DFT results

crystal	functional	remark	Mo vacancy migration energy along [1-10] [eV]	Mo vacancy migration energy along [33-2] [eV]	diffusion barrier of the Mo self-interstitial along [1-10] [eV]	diffusion barrier of the Mo self-interstitial along [33-2] [eV]
Mo self-diffusion along the Σ11 (113)[1-10] symmetric tilt grain boundary in bcc Mo	DFT-r2SCAN	this method missed its lab check	1.16	1.16	0.87	1.12